DFT results

r2SCAN+rVV10 predicts that ZnMe2 adsorbed on Ru(0001), with a quarter layer of O in hcp hollows (2×2) (intact molecule, surface coverage 0.99 nm^-2) (remark: at best metastable, as a reacted form is lower in r2SCAN+rVV10) has a net charge of the adsorbed species by Bader partitioning of 0.06 e and a work function shift upon adsorption of -0.44 eV.
rev-vdW-DF2 gives cyclic C(CHCH)CCCHCHCH adsorbed on the Mo(321) surface a net charge of the adsorbed species by Bader analysis of -2.38 e, a work function change upon adsorption at one adsorbate per 1.11 nm² of -0.45 eV and a highest harmonic wavenumber of the adsorbate of 3088 cm^-1.